| formula | space group | system | method | remark | result |
|---|---|---|---|---|---|
| filled skutterudite LaOs$_{4}$P$_{12}$ | - | - | PBEsol | doubtful | mean density of states in a window of roughly ±0.4 eV centred on E$_{F}$ 0.230 states/eV per atom |
| cubic BaSrZrSnO$_{6}$ | F$\bar{4}$3m, #216 | +1% isotropic strain within the (001) plane | rigid-ion Morse (force field) | - | strain energy 3.036 meV/atom; average in-plane stress (tensile positive) 3.355 GPa |
| B2 AlRu | Pm$\bar{3}$m, #221 | uniaxial strain ε = -3% along [111] | SevenNet-l3i5 (machine-learned potential) | without LO-TO splitting | highest phonon wavenumber at q = 0 (without LO–TO splitting) 302 cm-1 |
| Ba2CoNbO6 | P4/mmm | - | MACE-MPA-0 (machine-learned potential) | - | atomic volume 13.9 Å³/atom |
| orthorhombic Zr$_{3}$CN$_{2}$ | Immm, #71 | uniaxial strain ε = +2% along [001] | PBEsol | - | mean density of states in a window of roughly ±0.2 eV centred on E$_{F}$ 0.285 states/eV per atom; strain energy 5.920 meV/atom; applied uniaxial stress (σ > 0 for tension) 7.819 GPa |
| Ti3V2CN4 | R3m | at 3 GPa | PBEsol | - | cell length a 2.937 Å; c-axis lattice parameter 35.96 Å; crystal density 5.814 g cm⁻³; mean nearest-neighbour distance 2.065 Å; shortest bond length from N to its first coordination sphere 2.046 Å; d$_{max}$ from N to its first coordination shell 2.106 Å |
| trigonal Sn$_{5}$Ge$_{3}$Si$_{4}$ | P3m1, #156 | uniaxially strained by -4.5% along [1$\bar{1}$00], zero transverse strain | HSEsol | - | computed E$_{g}$ 0.00 eV |
| monoclinic Sn$_{2}$SiGe$_{3}$ | Cm, #8 | uniaxial strain ε = +1.5% along [010] | GFN1-xTB (tight binding) | - | strain energy 1.190 meV/atom; applied uniaxial stress (σ > 0 for tension) 0.873 GPa |
| trigonal ordered TlTe$_{0.125}$S$_{0.375}$Se$_{0.5}$ | P3m1, #156 | - | MACE-MPA-0+D3(BJ) (machine-learned potential) | - | heat of formation -0.13 eV/atom |
| orthorhombic Y$_{3}$Sc$_{4}$InN$_{8}$ | Pmmm, #47 | - | PET-OMat-S (machine-learned potential) | - | polycrystalline shear modulus in the Voigt-Reuss-Hill approximation 117.1 GPa; polycrystalline Young's modulus (Hill) 284.2 GPa |
| WTaS4 | P-6m2 | - | LDA | - | atomic volume 17.8 Å³/atom |
| monoclinic HfZrSiTa | Pm, #6 | - | PET-MAD-S 1.6 (machine-learned potential) | - | minimum optical phonon frequency ω$_{min}$ at the Γ point (imaginary modes negative) 49.27 cm-1 |